First-principles data

Within DD-PBE0 on HSE06 geometries, La on the Hf site neighboring Y on the Hf site in m-hafnium(IV) oxide (charge -1, spin 1/2, about C1 symmetry, nucleus: Hf with 7 O at 2.04 to 2.22 Å, 3.0 Å from the atom with the most spin) (remark: this charge is never the stable one; the isotropic part lacks core polarization) is found to have an isotropic ¹⁷⁷Hf hyperfine coupling a of -6.48 MHz and an axial ¹⁷⁷Hf hyperfine coupling b (A∥ = a + 2b) of -0.34 MHz.